{"compound": "amorphous multicomponent oxide with In, Ga and Zn cations in a mole ratio of 3:2:1", "system": "Ga atom (neighbours O at 1.84, 1.85 and 1.89 Å; H at 1.53 Å; nearest metal In at 3.00 Å; 1.53 Å from the defect) at interstitial H (charge -1; as H on metal; nearest metals Ga at 1.5 Å, In at 2.3 Å, Ga at 3.4 Å, Ga at 3.7 Å and Zn at 3.8 Å)", "method": "HSE06 on r²SCAN geometries", "remark": "such values missed their lab check; a learned potential made the glass; usually not the lowest form at this charge; includes a lasting rearrangement of the glass", "quadrupole interaction constant C_Q of the ⁷¹Ga nucleus [MHz]": -30.7, "EFG tensor asymmetry": 0.13}
{"compound": "phosphorus-doped oxide (PSG) with 1 P per 8 Si (Si32P4O74 cell)", "system": "reaction P-O + H2S → P-SH + H-O of one molecule with one P-O bond, at one 1.56 Å bond picked as typical, with the attacked P bonded to 4 O, and the leaving O to 1 P and 1 Si at an angle of 153° to the bond", "method": "r²SCAN on r²SCAN+rVV10 geometries", "remark": "the same calculation in r2SCAN+rVV10 missed its lab check on reaction energies; the glass is a bond-switching model", "energy of reaction from the separated gas molecule and glass, negative when energetically favored [eV]": 1.11}
{"compound": "BN", "space_group": "F-43m", "system": "interstitial B, charge -1, Cs but nearly C2v symmetry", "method": "PBEsol at r²SCAN's lattice", "B-N bond distance at the defect site [angstrom]": 1.325}
{"compound": "alpha-Al2O3", "system": "Ag replacing Al, charge 0, spin 1, about C3 symmetry, nucleus: Ag with 6 O at 2.04 to 2.13 Å, part of the defect and with the most spin", "method": "PBEsol on HSE06 geometries", "local spin population from Voronoi analysis [electrons]": 0.771}
{"compound": "SiO2", "system": "recoiling Si atom, α-quartz structure, bonded to 4 O, 180-atom cell at 0 K, kicked about 3° off [0001], 42° from pointing at a bonded neighbour, on a line that passes 0.9 Å from the O atom 4.3 Å ahead, one trajectory after a recoil of 46.9 eV", "method": "r²SCAN molecular dynamics", "PKA displacement at t = 36.71 fs [angstrom]": 4.31, "PKA displacement at t = 55.16 fs [angstrom]": 5.02, "PKA displacement at t = 82.89 fs [angstrom]": 5.85, "PKA displacement at t = 124.14 fs [angstrom]": 6.39, "PKA displacement at t = 184.8 fs [angstrom]": 6.29, "PKA displacement at t = 275.71 fs [angstrom]": 5.49}
{"compound": "homogeneous gas reaction in which PtCl2(CO)2 oxidatively adds H2S to afford PtH(SH)Cl2(CO)2", "method": "r²SCAN-D4//ωB97X-D3(BJ)", "remark": "the same calculation in ωB97M-V missed its lab check on transition metals' reaction enthalpies", "H(products) − H(reactants) at 298 K [kJ mol⁻¹]": 105.8}
{"compound": "Cs single atom on defective free-standing 1H-WSe2 monolayer with a four-atom vacancy (1 W + 3 neighbouring Se) cut from the upper side", "method": "r²SCAN+rVV10", "remark": "this method missed its lab check", "E_bind at the most favourable binding site, free-atom reference, positive when bound [eV]": 2.93, "most favorable site energy measured from bulk cesium [eV]": -2.16, "energy of the lowest-energy site referenced to the adatom on the pristine sheet [eV]": -1.47}
{"compound": "adsorbate-free Ru(0001)", "system": "band of the umbrella of CH3 bonded to C (2 modes per cell) at the reacting site before the step ZnEt* → Zn* + Et* (earlier: ZnEt2 dissociates at its bond to Et), 1.0 nm² cell", "method": "r²SCAN+rVV10", "remark": "such values missed their lab check in r2SCAN+rVV10", "min. harmonic freq. in the band [cm⁻¹]": 1373, "ω_harm (highest mode of the band) [cm⁻¹]": 1392}